Simulation summary

H on O's site in a stack of monoclinic HfO2(001) between TiN(111) electrodes, 2.0 Å from the electrode's outer plane at interface 1, at a site bonded to 2 Hf + 1 Ti, 6.3×10¹³ per cm²; LAK (remark: one site in one model; not checked against measurements); defect formation energy for electrons exchanged with the electrode Fermi level, with respect to H2 and O2 molecules: 4.93 eV
oxygen vacancy in TiN(001)/a-ZrO2/TiN(001) stack with 5.2 extra O atoms per nm², 4.1 Å from the electrode's outer plane at interface 1, in the amorphous ZrO2, at a site bonded to 3 Zr, 8.6×10¹³ per cm²; HSE06 (remark: one site in one model; only metastable here; includes a wider rearrangement of the stack; not checked against measurements); E_f(E_F,electrode) relative to molecular O2: 4.77 eV; scavenging energy of this site's O into the electrode onto an inner N site, the displaced N moving towards or into the interface (negative if favorable): 4.60 eV; scavenging energy for moving this site's O into an existing N vacancy in the electrode (negative = favourable): 0.44 eV; O transfer energy from this site to the nearer interface (negative = favourable): 3.65 eV
O on N's site in a stack of orthorhombic Hf0.5Zr0.5O2 between TiN(111) electrodes with 5.6 more O per nm², 1.1 Å inside the electrode from interface 1, at a site bonded to 6 Ti, 6.3×10¹³ per cm²; PBEsol (remark: one site in one model; not checked against measurements); defect formation energy for electrons exchanged with the electrode Fermi level, with respect to O2 and N2 molecules: -1.18 eV
Ti-for-Hf substitution in a metal-insulator-metal structure of monoclinic HfO2(010) with Mo(110) contacts and 5.6 nm⁻² of excess O, 3.2 Å from the electrode's outer plane at interface 1, in the monoclinic HfO2, at a site bonded to 7 O, 9.4×10¹³ per cm²; LAK (remark: one site in one model; not checked against measurements); formation energy at the electrode's Fermi level (against hcp Ti and hcp Hf): 1.15 eV